DFT results

* N6WZr3 (No. 36): the study of doping limits (r²SCAN, against HSE06's band edges) n-type dopability limit below the conduction-band minimum (CBM) -0.16 eV, p-type doping limit above the VBM 1.14 eV
* BiGe2La4 (No. 122): r²SCAN+rVV10 elongation of the equilibrium crystal shape 1.06, Wulff shape flatness 1, area fraction of the dominant facet family in the Wulff shape 34 %, Wulff-shape surface energy Σγ_hkl A_hkl/ΣA_hkl 1.03 J m-2, formation energy ΔE_f for a 5 nm crystallite -0.778 eV per atom, ECS sphericity 0.98